Computed values

The (11-20) surface of CrRu3 (P-6m2) (6.7 Å film) was studied in HSE06, where its computed VBM–CBM gap equals 0.00 eV.